Simulation summary

Compound & Space group & System & Functional & Remark & Result \\
\hline
Ni$_2$Cu & P2/m, monoclinic & - & DFT (r2SCAN) & - & magnetic moment 0.4 μB per atom \\
AgCuHgSnTe$_4$ & I-4, tetragonal & +3% uniaxial strain along [100], other dimensions held & SevenNet-0 (machine-learned potential) & - & energy relative to the unstrained cell 4.429 meV/atom; uniaxial stress, positive in tension 1.406 GPa \\
Fe$_3$Co$_4$Si & P4/mmm, tetragonal & - & PET-OMat-S (machine-learned potential) & - & volume 11 Å³ per atom \\
PN$_2$F$_5$ & P1, triclinic & - & r²SCAN+D3(BJ) & - & volume 15 Å³ per atom \\
Cu$_3$BiSe$_4$ & P-43m, cubic & - & MACE-MPA-0 (machine-learned potential) & - & lowest optical phonon at the zone centre (negative if imaginary) 45.28 cm⁻¹ \\
NpRu2Si2 & I4/mmm & - & MVS & - & magnetic moment 0.6 μB per atom \\
thortveitite-type manganese pyrovanadate & - & -0.8% biaxial strain in the (001) plane & GAM & without LO-TO splitting & highest zone-center phonon 844 cm⁻¹ \\
Ir$_2$HgGa & Fm-3m, cubic & - & DFT (PBEsol) & - & bulk modulus 226 GPa \\
YInAl$_2$O$_6$ & Cm, monoclinic & - & SevenNet-0 (machine-learned potential) & - & formation energy -2.7 eV per atom \\
MnFe2Co4Pt2 & P3m1 & -2% biaxial strain in the (0001) plane & DFT (r2SCAN) & - & magnetic moment 1.9 μB per atom \\
PoSe$_2$ & R-3m, rhombohedral & +2% uniaxial strain along [1-100] & rev-vdW-DF2 & - & volume 29 Å³ per atom \\
Mg$_3$Cd$_3$S$_4$Se$_2$ & P3m1, trigonal & +3% biaxial strain in the (0001) plane & PBEsol+D3 & - & electron effective mass 0.17 electron masses \\
Pd$_3$Ag$_2$ & P4/mmm, tetragonal & -1% biaxial strain in the (001) plane & HSEsol & - & calculated band gap 0.0 eV \\
Mn$_2$O$_3$ (manganese(III) oxide) & R-3, rhombohedral & -3% biaxial strain in the (0001) plane, other dimensions held & SevenNet-l3i5 (machine-learned potential) & doubtful & energy relative to the unstrained cell 24.55 meV/atom; mean in-plane stress, positive in tension -14.23 GPa \\
WRh3 & I4/mmm & - & r²SCAN+rVV10 & - & density of states within about 0.2 eV of the Fermi level 0.653 states/eV per atom; energy relative to the P63/mmc structure 43.42 meV/atom \\
MgMnRu4Ga2 & P4/mmm & at 2.5 GPa & DFT (PBEsol) & - & volume 13 Å³ per atom \\
MoW$_2$Al$_6$ & C222, orthorhombic & - & PET-MAD-S 1.6 (machine-learned potential) & - & volume 15 Å³ per atom \\
Ca$_2$Al$_2$SiGeO$_8$F$_2$ & C2, monoclinic & - & DFT (r2SCAN) & - & bulk modulus 132 GPa \\
K$_4$InBrCl$_4$ & Cm, monoclinic & - & DFT (r2SCAN) & doubtful & electron effective mass 0.65 electron masses \\
CaGa2AsPO7 & R3 & - & sX-LDA & - & calculated smallest direct gap 4.479 eV \\
SbTiO$_3$ & R3m, rhombohedral & - & MACE-MPA-0 (machine-learned potential) & - & volume 14 Å³ per atom \\
Cu2SiSe4 & I-42m & +2.4% biaxial strain in the (110) plane, other dimensions held & SevenNet-0 (machine-learned potential) & - & energy relative to the unstrained cell 6.269 meV/atom; mean in-plane stress, positive in tension 1.688 GPa \\
KPF$_6$ (potassium hexafluorophosphate) & R-3, rhombohedral & - & hybrid DFT (HSE06) & - & calculated band gap 9.7 eV \\
full-Heusler ZrCo2Ga & Fm-3m & -2% biaxial strain in the (001) plane & rMS-RPBEl & - & density of states within about 0.2 eV of the Fermi level 0.375 states/eV per atom; mean Fermi velocity 3.397 10⁵ m/s; spin polarisation near the Fermi level 92.27 %; largest spin moment on one atom 0.698 μB; energy relative to the unstrained cell 8.839 meV/atom; mean in-plane stress, positive in tension -4.856 GPa \\
MoSSe & Pm & - & r²SCAN+D3(BJ) & - & formation energy -0.9 eV per atom \\
M-type lutetium tantalate & C2/c, monoclinic & -0.5% biaxial strain in the (001) plane & SOGGA11 & - & electron effective mass 1.62 electron masses \\
Zn$_2$Si$_2$As$_3$P & C2, monoclinic & - & LC-ωPBE & - & calculated band gap 5.9 eV \\
LaYbSe$_2$S & Cmc2$_1$, orthorhombic & +0.75% uniaxial strain along [010] & DFT (r2SCAN) & 4f levels left out & calculated band gap 0.9 eV \\
Zn$_3$HgCd$_6$S$_2$Te$_8$ & P1, triclinic & - & MACE-MPA-0 (machine-learned potential) & - & volume 32 Å³ per atom \\
Cr (chromium) & Im-3m, cubic & -1% biaxial strain in the (001) plane & PBEsol+DMFT & - & largest lasting moment of a d shell in the paramagnet 0.119 μB; largest instantaneous moment of a d shell 1.918 μB; mass enhancement of the quasiparticles 1.230 \\
Ti5In2 & C2/m & -2% uniaxial strain along [001] & DFT (r2SCAN) & - & lattice constant a 9.831 Å; lattice constant b 3.959 Å; lattice constant c 6.547 Å; density 6.144 g/cm³; mean distance to the nearest neighbour 2.835 Å; shortest distance from Ti to its first shell of neighbours 2.815 Å \\
K$_2$HgSiTe$_4$ & I-42m, tetragonal & +1.5% uniaxial strain along [001], other dimensions held & hybrid DFT (HSE06) & doubtful & hole mass (harmonic mean over directions) 0.783 m_e \\